Within LDA, Al substituting for Zn in ScZnInO4 (R3m) (1 in 4) is found to have a calculated largest gap near E_F of 1.933 eV and a calculated energy gap between occupied and unoccupied states of 0.000 eV.
A neutral S vacancy defect (Vac_S) in a sheet of molybdenum sulfide MoS₂ (in-plane strain ε_xx = ε_yy = -2.4%, 36 atoms per cell) was studied in HSE06, where its calculated largest gap near E_F equals 1.887 eV and its calculated energy gap between occupied and unoccupied states equals 1.887 eV.
Within HSE06@PBE, a neutral F vacancy in LiF (Fm-3m) (32-atom cell) is found to have a calculated largest gap near E_F of 7.023 eV, a calculated energy gap between occupied and unoccupied states of 2.338 eV, a total magnetization of the cell of 1 μ_B and a largest atomic spin magnetic moment of 0.025 μ_B. Experimentally, undoped LiF (NaCl structure, Fm-3m) has a band gap of 13.6 eV.
Neutral antisite Al on the Sb sublattice (Al_Sb) in trigonal aluminum antimonide AlSb (P3m1) (biaxial ε_∥ = +0.8% on (0001), 36 atoms/cell) was studied in PBEsol, where its calculated largest gap near E_F equals 0.591 eV and its calculated energy gap between occupied and unoccupied states equals 0.000 eV. As measured, undoped AlSb (zincblende, F-43m) has a band gap of 1.6 eV (0 K).
Within PW91, tetragonal scandium gallium aluminum nitride ScGa₂AlN₄ (P4̄2m) is found to have a calculated largest gap near E_F of 2.593 eV and a calculated energy gap between occupied and unoccupied states of 2.593 eV.
Within HSE06@PBE, a neutral C vacancy defect (Vac_C) (site 4 of 4) in tetragonal Si₂C₃ (I4̄m2) (50-atom host supercell) is found to have a calculated largest gap near E_F of 1.534 eV and a calculated energy gap between occupied and unoccupied states of 1.534 eV.
Within PBE, neutral antisite Ga on the Al sublattice (Ga_Al) (site 2 of 6) in monoclinic gallium aluminum arsenide GaAl₆As₇ (Cm) (42-atom host supercell) (remark: doubtful) is found to have a calculated largest gap near E_F of 1.168 eV.
Within MS2, the neutral F interstitial (Fᵢ) in monoclinic ordered Ge₀.₂₅Si₀.₇₅ (C2) (24-atom host supercell) is found to have a calculated largest gap near E_F of 0.311 eV and a calculated energy gap between occupied and unoccupied states of 0.000 eV.